Computed values

Calculations on the aqueous cleavage of the Si-O bond of SiF3-OSi(OH)3 (a cluster model of SiO2) by OH⁻ with N(CH3)4⁺ (3 further explicit waters, etchant at 1 mol/L, its parts already together, associative path) with ωB97M-V/C-PCM//B3LYP-D4 (remark: this method missed its lab check) yield a Gibbs free energy barrier at 25 °C (largest rise from the reactants or any preceding minimum) of 78.4 kJ mol⁻¹ and a log10 of the Eyring rate constant per bond (s⁻¹) at 25 °C and 1 M preassociated etchant of -0.9.

With ωB97M-V//ωB97X-D3(BJ), we obtain for dissociative electron ionisation of an isolated CHF3 molecule giving neutral CF3, H⁺ and 2 outgoing electrons a minimum energy thermochemically required for the reaction at 0 K of 17.98 eV.